| Formula | Space group | Case | Functional | Wire grid polarizer contrast ratio at 365 nm [dB] | Wire-grid transmittance T at λ = 365 nm [%] |
|---|---|---|---|---|---|
| TlPb2LaSnSe4S | R3m | - | Meep, on r2SCAN with the gap of HSE06 | 48.7 | 60 |
| ordered Sb2Te0.5Se2.5 | P21 | gap: G0W0, wavelength: 365, period: 100, width: 30, height: 150 | Meep, on r2SCAN+rVV10 with the gap of G₀W₀@r2SCAN | 60.6 | 58 |
| Hf4Sb5Te3 | Pmm2 | - | Meep, on r2SCAN | 38.4 | 63 |
| Ba9Pb16Zr8O25Se2S14 | I4/mmm | gap: HSE06, wavelength: 365, period: 100, width: 30, height: 150 | Meep, on r2SCAN with the gap of HSE06 | 43.2 | 61 |
| Re2C | P63/mmc | - | Meep, on r2SCAN | 55.6 | 56 |
| Hf2Ni4Cu | C2/m | - | Meep, on r2SCAN | 36.3 | 64 |
| Hf2SnO2 | I4/mmm | - | Meep, on r2SCAN | 32.0 | 64 |
| Sc4Hf2Tc3Al3 | P-3m1 | - | Meep, on r2SCAN | 41.7 | 63 |
| Re3H | R-3c | gap: HSE06, wavelength: 365, period: 100, width: 30, height: 150 | Meep, on r2SCAN | 49.0 | 57 |
| WNiB | Pnma | gap: HSE06, wavelength: 365, period: 100, width: 30, height: 150 | Meep, on PBEsol | 37.5 | 64 |
| TaW3Si8 | P4/mmm | - | Meep, on r2SCAN | 51.7 | 56 |
| ScCuGe | F-43m | - | Meep, on r2SCAN | 35.6 | 64 |